hydroxylated α-cristobalite SiO₂(101) (single silanols, 4.9 OH/nm²), band of the O-H stretch of weakly hydrogen-bonded OH bonded to Si (the higher in wavenumber of 2 such; 2 modes per cell) at the reacting site before the step Zr-O-H* + HfCl4 → Zr-O-HfCl3* + HCl (earlier: ZrCl4 binds at O-H and loses Cl as HCl, then H2O replaces the grafted group's Cl with OH, releasing HCl (three times)), 1.6 nm² per periodic cell
functional: PBEsol
remark: not checked against measurements; rough, from few k-points
infrared intensity (per cell, summed over both in-plane directions): 680 km/mol